Computed values

| formula | system | functional | remark | result |
|---|---|---|---|---|
| unsupported 8-cation-layer (101) slab cleaved from ferroelectric o-Hf0.5Zr0.5O2 (Pca21) | polar axis c, Hf and Zr in alternating planes, +3% biaxial strain, 1 × (OH⁻ on the positive face and H⁺ on the negative face) per 39 Å² cell | r2SCAN on r2SCAN+rVV10 geometries | not checked against measurements; includes the effect of the field from its faces' net charge; the bare film is only metastable | formation energy per pair of surface charges from the clean film and H2O (negative when energetically favoured) -2.513 eV |
| unsupported (100) nanosheet comprising 6 cationic layers of antipolar Pbca-HfO2 | hkl in the 10.0 × 5.2 × 5.0 Å cell setting, 2 HCl/26 Å² adsorbed on each face | HSE06 on r2SCAN+rVV10 geometries | not checked against measurements; the bare film is only metastable | ΔE per adsorbed HCl with respect to the clean film (negative when adsorption is favored) -1.687 eV |
| unsupported 8-cation-layer (011) slab cleaved from ferroelectric o-ZrO2 (Pca21) | polar axis: c, cell area: 38 Å², adsorbed H2O: 2 per face, H⁺ moved from positive to negative face: 1 | r2SCAN+rVV10 | not checked against measurements; the bare film is only metastable | total adsorption energy E_ads of H2O per cell, referenced to the clean film (negative = exothermic) -7.315 eV |